Within MS2, the (001) surface of scheelite-type RbTcO4 in I41/a (6.5 Å film) is found to have an electron affinity (EA) of 3.73 eV. Within DFT-PBE, a hexagonal lanthanum sesquioxide(0001) slab in P-3m1 (18.5 Å thin film) is found to have an ionization potential (IP) of 5.53 eV. Within PBE+D3(BJ), a sheet of Pt4S3Se4Te in Pm (2 layers) (remark: doubtful) is found to have a DOS near E_F (about ±0.2 eV) of 0.160 states/eV per atom. A 2D form of niobium oxydiiodide (NbOI2) in C2 (layer count 2) was studied in DFT (LDA) (remark: doubtful), where its electron affinity (EA) equals 4.59 eV.